| formula | theory | remark | highest zone-center phonon frequency [cm-1] |
|---|---|---|---|
| CsCl-type LiAu | CHGNet 0.3.0 (machine-learned potential) | without LO-TO splitting | 195 |